Computed values

[r²SCAN] Ga2ZnGeAsP3 (P212121): shear modulus = 54 GPa, Young's modulus = 133 GPa
[r²SCAN] SnCa4Se2S3 (R-3m): shear modulus = 38 GPa, Young's modulus = 93 GPa
[r²SCAN] Cu3NiSr3 (C2/m): shear modulus = 17 GPa, Young's modulus = 44 GPa
[r²SCAN] Ir3La (R-3m): shear modulus = 46 GPa, Young's modulus = 127 GPa
[PBEsol] β-diniobium nitride (P-31m): shear modulus = 140 GPa, Young's modulus = 360 GPa
[r²SCAN] GeSi3C4 (I-42m): shear modulus = 192 GPa, Young's modulus = 445 GPa
[r2SCAN+U] V2TiO6 (Cm): shear modulus = 79 GPa, Young's modulus = 202 GPa
[r2SCAN+rVV10] Au2ZnSiS4 (P-42c): shear modulus = 5 GPa, Young's modulus = 14 GPa
[r²SCAN] Ni2PtIn2Ga4 (P-3m1): shear modulus = 37 GPa, Young's modulus = 99 GPa
[r²SCAN] ThCe2PbGe4O16 (P1): shear modulus = 60 GPa, Young's modulus = 160 GPa
[r²SCAN] V7S8 (P-1): shear modulus = 51 GPa, Young's modulus = 123 GPa
[r2SCAN+U] Cr2MoO6 (P321): shear modulus = 111 GPa, Young's modulus = 282 GPa